Calculated properties

Rh7Co [Fm-3m] | optB86b-vdW (remark: not the ground state) | formation enthalpy: 0.0 eV atom⁻¹
Hf2C [P-3m1] | RPA@r²SCAN | formation enthalpy: -0.7 eV atom⁻¹
ZnGaAsS [R3m], ε_biax = -0.8% in the (0001) plane | GGA-PBEsol | average volume per atom: 21 Å³/atom
PtPdIr6Si4 [Pm] | GGA-PBEsol | formation enthalpy: -0.5 eV atom⁻¹
C3H5ClN2O [P21/c] | r²SCAN+rVV10 | computed minimum direct band gap: 4.864 eV
NbNi2Al3 [P4/mmm] | AM05 | formation enthalpy: -0.6 eV atom⁻¹
Ag3PTe4 [P-43m] | GGA-PBEsol | average volume per atom: 30 Å³/atom
Sc3Te4 [I-43d] | r²SCAN | average volume per atom: 27 Å³/atom
TiMnCrO6 [P312], +2.4% shear strain between [0001] and [1-100] | PBEsol+DMFT (remark: not the ground state) | largest long-lived d-shell local moment in the paramagnetic state: 2.870 Bohr magnetons | largest instantaneous d-shell magnetic moment: 3.083 Bohr magnetons
ZrN [P-62m] | GGA-PBEsol | density of states within about 0.2 eV of the Fermi energy: 0.677 states/eV per atom | G_VRH: 81.70 GPa | Young's modulus (Voigt–Reuss–Hill average): 218.4 GPa | elastic stiffness constant C11: 305.5 GPa | elastic stiffness constant C12: 215.4 GPa | elastic stiffness constant C13: 123.3 GPa [measured: ZrN (Fm-3m): shear modulus = 160 GPa; ZrN (fcc, Fm-3m): Young's modulus = 510 GPa]
YSi2 [Fm-3m] | DFT-LDA (remark: doubtful: it includes the strain energy of another functional's geometry) | E − E(I41/amd): 782.9 meV/atom
Co3P [I-4] | GGA-PBEsol | formation enthalpy: -0.4 eV atom⁻¹
SrZnO2 [R-3m] | rigid-ion Morse (force field) (remark: doubtful: it relaxed to a cell whose proportions differ from the given one's by over 8%; without LO-TO splitting) | highest-frequency Γ mode without LO–TO splitting: 792 cm-1
Ba4Pt [Pm-3m], ε_biax = +1.5% in the (001) plane | HSE | computed band-gap energy: 0.0 eV
LaPb2 [Cmmm] | r²SCAN-L | density of states within about 0.2 eV of the Fermi energy: 0.534 states/eV per atom
Cd7STe6 [I-4m2] | GGA-PBEsol | formation enthalpy: -0.4 eV atom⁻¹
MnP-type MoAs, ε_biax = +2% in the (001) plane | GGA-PBEsol | density of states within about 0.2 eV of the Fermi energy: 0.597 states/eV per atom | energy difference ΔE with respect to the unstrained lattice: 9.978 meV/atom | average in-plane normal stress (+ tensile, − compressive): 4.685 GPa
HfPtS4 [P1], 6 GPa | r²SCAN+D3(BJ) | unit-cell edge length a: 6.443 Å | unit cell dimension b: 6.774 Å | c-axis length: 10.66 Å | theoretical density: 7.557 g/cm3 | mean nearest-neighbour distance: 2.406 Å | shortest Hf nearest-neighbour distance: 2.428 Å
MgZnPb4Sn2Se4S4 [Pm] | GGA-PBEsol | computed band-gap energy: 0.2 eV
Nb3SnC [Cmcm], +3% biaxial strain in the (100) plane | GGA-PBEsol (remark: doubtful) | density of states within about 0.2 eV of the Fermi energy: 0.696 states/eV per atom | energy difference ΔE with respect to the unstrained lattice: 16.84 meV/atom
CdCN2 [R-3m], -0.8% biaxial strain in the (0001) plane | HSE | me*: 0.65 mₑ
YbI2 [Pnnm] | r²SCAN | bulk modulus B0: 21 GPa
Sr2Au3AlPb4 [P-4m2], on the lattice of Sr2Au3AlGe4 | r²SCAN | density of states within about 0.2 eV of the Fermi energy: 0.310 states/eV per atom
La4In5Te13 [Pbam] | r²SCAN | formation enthalpy: -1.1 eV atom⁻¹